Computed values

We ran PBEsol, with the gap widened to HSE06's on cubic KMgH3 in Pm-3m, no. 221 and found that its electronic part of the relative permittivity after widening the bandgap to that of HSE06 is 3.3 and its ε_static (E_g widened to the HSE06 value) is 9.0.